DFT results

## Cs2VF4(001) [I4/mmm], 14.6-Å-thick slab
HSE06 results
remark: not the ground state
largest atomic spin magnetic moment: 2.432 μB

## Ta3AsP2(11-20) [P-6m2], 9.9-Å-thick slab
mBEEF results
remark: doubtful: it includes the strain energy of another functional's geometry
surface formation energy: 2.35 J/m^2

## PbTe2 [I4/mcm], bromine substitutional on tellurium, 1 out of 16
HSE06 results
DOS within ~0.4 eV of EF: 0.158 states/eV per atom

## CoCu8 [I4/mmm], (110) surface, 10.6 Å film
HSE06 results
WF: 4.42 eV

## VW2CN2(11-20) [P-6m2], 7.1-Å-thick slab
r2SCAN results
surface formation energy: 3.32 J/m^2

## BaSr2Te2S [C2/c]
MACE-MPA-0 (machine-learned potential) results
E_form: -1.85 eV atom⁻¹

## Ag5Cu3 [I4mm]
r2SCAN results
average volume per atom: 15.1 Å³/atom

## Y6PtIn2 [P-62m]
HSE06 results
DOS within ~0.4 eV of EF: 0.975 states/eV per atom

## ScAu8Ag2 [C2/m]
PET-MAD-S 1.6 (machine-learned potential) results
E_form: -0.27 eV atom⁻¹

## RhZnSn(110) [F-43m], 10.7-Å-thick slab
HSE06 results
remark: doubtful: it includes the strain energy of another functional's geometry
surface formation energy: 1.07 J/m^2

## In4P3As [R3m]
r²SCAN+D4 results
calculated direct band gap: 0.684 eV

## InGeTe2(11-20) [R-3m], 4.3-Å-thick slab
LDA results
DOS within ~0.2 eV of EF: 0.326 states/eV per atom

## SnGe2Si3N8 [Imm2]
r2SCAN results
lattice parameter along the a axis: 5.731 angstrom
b-axis lattice constant: 5.774 angstrom
unit-cell edge length c: 8.138 angstrom

## Y5NiPb3 [P6_3/mcm], neutral missing lead atom, 36-atom supercell
SG4 results
DOS within ~0.4 eV of EF: 0.813 states/eV per atom

## Pt2Sn3 [P63/mmc], Cu substituting for Pt, 8.33% Cu
PBEsol results
DOS within ~0.4 eV of EF: 0.313 states/eV per atom

## TaSSe [R3m], sheet, 1-layer-thick film
LDA results
DOS within ~0.2 eV of EF: 0.817 states/eV per atom

## In4Se3S [P-3m1], neutral missing sulfur atom, 48-atom supercell
r²SCAN+D3(BJ) results
average outward movement of the atoms coordinating the defect site: -0.381 angstrom
maximum host-atom displacement: 0.389 angstrom

## TiMnSb [P4/nmm]
WC results
compression modulus: 126 GPa

## Sc2GaAl2N5 [R3m], germanium substitutional on aluminum (site 2 of 2), 1 out of 8
optB86b-vdW results
calculated widest gap in the density of states around EF: 1.142 eV
calculated energy gap between occupied and unoccupied states: 0.000 eV

## CdSbP(100) [C2], 6.6-Å-thick slab
HSE06 results
valence band maximum below the vacuum level: 4.64 eV

## MnNb5Ge2 [P-4m2]
r2SCAN results
remark: doubtful: a missing or small moment may come from starting with too little spin, or none
DOS within ~0.4 eV of EF: 0.739 states/eV per atom
Voigt–Reuss–Hill shear modulus: 92.85 GPa
Hill Young's modulus EH: 239.8 GPa
frequency of the highest optical mode at Γ in the computed cell: 278.5 1/cm
ΔE_mix vs. Pm-3n Mn3Ge and Pm-3n Nb3Ge: 44.28 meV atom⁻¹

## Mg7InSn2 [I4/mmm], (100) surface, 9.6 Å film
r2SCAN results
WF: 3.61 eV

## MgLa2Co2(101) [P4/mbm], 8.7-Å-thick slab
OFR2 results
DOS within ~0.2 eV of EF: 0.846 states/eV per atom

## double perovskite strontium ferromolybdate [I4/m], niobium substitutional on molybdenum, 1 out of 4
r2SCAN results
substitution energy E_sub: -2.69 eV